DFT results

r2SCAN gives Tc on Ge's site in diamond-cubic Ge (Fd-3m) (at the measured lattice, charge -1) (remark: such values missed their lab check; one k-point can split like atoms by about 0.3 eV) an initial-state Ge 2p core-level binding-energy shift relative to the perfect crystal, averaged over 4 atoms 2.4 Å from the defect center of -0.87 eV and an initial-state Ge 2p core-level binding-energy shift relative to the perfect crystal, averaged over 12 atoms 4.0 Å from the defect center of -0.29 eV.